Crystal; Space group; System; Method; Result
orthorhombic cobalt ditelluride (010) surface; Pbca; -; r2SCAN+rVV10; surface energy 0.58 J/m2
monoclinic MgAl2TeSe3; P2/m; -; r2SCAN+rVV10; bulk modulus 32 GPa
monoclinic Na2Ca4Ni3ScO12; C2; -; r2SCAN; formation energy -2.24 eV/atom
monoclinic MgScTaO5; P2_1/c; -; r2SCAN+U; magnetic moment 0.00 μB/atom
monoclinic In2RuO5; C2/m; -; r2SCAN; volume 12.6 Å³/atom
Zr5Sb4; P63/mcm; -; PBEsol; "shear modulus 57 GPa; Young's modulus 147 GPa"
cubic GeV2O4; Fd-3m; start: HSE06; DFT (HSE06); band gap of the HSE06 run from which G0W0 starts 2.00 eV
monoclinic Li2Mn(CO3)2(O2); C2/c; -; r2SCAN+U; volume 10.3 Å³/atom
Ca3RhBi3; P21/m; -; r2SCAN; volume 30.3 Å³/atom
rhombohedral HfNbMn4; R3m; -; r2SCAN; "shear modulus 95 GPa; Young's modulus 202 GPa"
tetragonal La2Ni2Se5; P4_2/m; -; r2SCAN+rVV10; theoretical least direct gap 0.70 eV
triclinic Sb4As2Te3; P-1; -; r2SCAN+rVV10; formation energy -0.07 eV/atom
hexagonal W2Mo2Mn3; P6/mmm; -; PBEsol; formation energy 0.01 eV/atom
ZnGaSnSb3; C2221; -; r2SCAN+rVV10; "density 5.68 g/cm³; energy above competing phases 3 meV/atom; cohesive energy 2.88 eV/atom"
AlF; P3; no spin; r2SCAN; formation energy -2.47 eV/atom
SrNbWO6; P21/c; -; r2SCAN; formation energy -2.84 eV/atom